We ran DFT (r2SCAN) on AlVHf2 (space group P4/mmm, #123) and found that its compression modulus is 122 GPa. We ran DFT (r2SCAN) on Zn12AgMg16 (space group Cm, #8) and found that its 4d-projected electron count per Ag site in the occupied bands is 9.9, its occupied Ag 4d band center relative to the Fermi level is -5.55 eV, its 3d-projected electron count per Zn site in the occupied bands is 10 and its occupied Zn 3d band center relative to the Fermi level is -7.70 eV. When GaY4SeS2 (space group P2/m, #10) is calculated with DFT (r2SCAN), the electric field gradient Vzz at Ga is 6.87 ×10²¹ V/m², the ηQ(Ga) is 0.05, the magnitude of e²qQ/h at the Ga site is 28.4 MHz, the highest pure quadrupole resonance frequency of gallium is 14.2 MHz, the electric field gradient Vzz at Se is 3.89 ×10²¹ V/m² and the ηQ(Se) is 0.50. When double perovskite ZrMgLa2O6 is calculated with DFT (r2SCAN), the 2p-projected electron count per O site in the occupied bands is 4.9 and the mean energy of the filled oxygen 2p states measured from the valence band edge is -1.47 eV. We ran r²SCAN+rVV10 on ZnPbK2Cl6 (space group R-3, #148) and found that its V/N is 27.3 Å³ per atom. When SnGeO3 (space group R-3) is calculated with r²SCAN+rVV10, the 5s-projected electron count per Sn site in the occupied bands is 1.6, the mean energy of the filled tin 5s states measured from the valence band edge is -4.67 eV, the 5p-projected electron count per Sn site in the occupied bands is 1.2, the mean energy of the filled tin 5p states measured from the valence band edge is -3.64 eV, the 4s-projected electron count per Ge site in the occupied bands is 0.6 and the mean energy of the filled germanium 4s states measured from the valence band edge is -9.31 eV. We ran r²SCAN+rVV10 on Rb2PdBrCl3 (space group Amm2) and found that its heat of formation is -1.58 eV atom⁻¹. We ran hybrid DFT (HSE06) on C12H11BrO4S (space group P-1, #2) and found that its computed bandgap is 4.28 eV. When CaMg2Cu2Sn2 (space group R-3m) is calculated with DFT (r2SCAN), the real part of the dielectric function at 633 nm is 12 and the dielectric loss factor ε″ at 633 nm wavelength is 21. When Tl3POS3 (space group P63, #173) is calculated with hybrid DFT (HSE06), the computed minimum vertical gap between the valence and conduction bands is 2.92 eV, the computed Eg (with SOC) is 2.40 eV and the computed minimum vertical band gap in the presence of SOC is 2.75 eV. We ran DFT (r2SCAN) on InAu6Sr12 (space group Im-3, #204) and found that its avg. Bader vol. (Sr) is 26.8 Å^3, its avg. Bader vol. (Au) is 44.6 Å^3 and its avg. Bader vol. (In) is 80.0 Å^3. When Rh5VNb2 (space group Pbam, #55) is calculated with DFT (r2SCAN), the magnetic moment per atom is 0.00 Bohr magnetons per atom. When Ag3Mg2 (space group C2/m, #12) is calculated with DFT (r2SCAN), the DOS(EF) is 0.26 per eV per atom. When Ag2TlPO4 (space group I222, #23) is calculated with DFT (r2SCAN), the dNN(P–O) is 1.55 Å, the dNN(Ag–O) is 2.33 Å and the dNN(Tl–O) is 2.92 Å. When K5NaO3 (space group C2/m) is calculated with r²SCAN shifted to the HSE06 gap, the refractive index at 589 nm for light polarized at 43° to a is 1.81, the real part of the refractive index for E ∥ b at 589 nm is 1.97 and the principal index of refraction at λ = 589 nm with vibration direction 25° from c is 1.99. We ran DFT (r2SCAN) on ThCe2S5 (space group Pnma, #62) and found that its avg. Bader charge (Ce) is 1.91 e, its avg. Bader charge (Th) is 2.37 e and its avg. Bader charge (S) is -1.24 e. We ran hybrid DFT (HSE06) on GdLiOS (space group P4/nmm, #129) and found that its computed bandgap is 4.04 eV. We ran DFT (r2SCAN) on GaFe2MnN (space group C2/m, #12) and found that its V/N is 11.5 Å³ per atom. When Cu2CoZr3 (space group Cmmm, #65) is calculated with DFT (r2SCAN), the CIE L* is 74, the CIELAB a* is 0.00, the CIELAB yellow-blue coordinate b* is 5 and the chroma C* is 5. When C6H5AgN2O2S (space group P212121) is calculated with r²SCAN+rVV10, the electron effective mass me* along the a direction is 3.3 m_0, the electron effective mass along c is 10 m_0 and the electron effective mass along [010] is 17 m_0. We ran r²SCAN+U on Pu3BaRb2O12 (space group P-1, #2) and found that its avg. Bader vol. (Rb) is 28.3 Å^3, its avg. Bader vol. (Ba) is 23.3 Å^3, its avg. Bader vol. (Pu) is 13.5 Å^3 and its avg. Bader vol. (O) is 16.3 Å^3. When SnGaIn2Ba (space group Imm2, #44) is calculated with DFT (r2SCAN), the Sn-5p N(EF) per eV per Sn atom is 0.17. When Y3Ag3ZrSe8 (space group R-3m) is calculated with r²SCAN+rVV10, the computed bandgap is 1.34 eV. When Nb2IrSi2 (space group P4/mbm) is calculated with DFT (r2SCAN), the avg. Bader charge (Nb) is 1.09 e, the avg. Bader charge (Ir) is -2.03 e and the avg. Bader charge (Si) is -0.08 e.